DFT results

| Crystal | Method | Remark | Result |
|---|---|---|---|
| melt-quenched amorphous Te-Ge-As (36 at.% Ge and 18 at.% As, balance Te) | r2SCAN with HSE06's shift | a learned potential made the glass; this method failed a lab check: Tauc gap, between like materials | computed Tauc band gap 0.521 eV |
| melt-quenched amorphous Ge-Se-Si (37 at.% Se and 17 at.% Si, balance Ge) | r2SCAN with HSE06's shift | a learned potential made the glass; this method failed a lab check: Tauc gap, between like materials | computed Tauc band gap 0.891 eV |
| melt-quenched amorphous tantalum aluminum zirconium oxide (Ta₀.₃₉Al₀.₃₇Zr₀.₂₄O₂.₀₁) | r2SCAN with HSE06's shift | a learned potential made the glass | computed Tauc band gap 4.874 eV; refractive index at a wavelength of 633 nm 1.981 |
| melt-quenched amorphous tantalum zirconium bismuth oxide (Ta₀.₅₄Zr₀.₃₃Bi₀.₁₃O₂.₂₀₅) | r2SCAN with HSE06's shift | a learned potential made the glass | computed Tauc band gap 4.605 eV; refractive index at a wavelength of 633 nm 2.170 |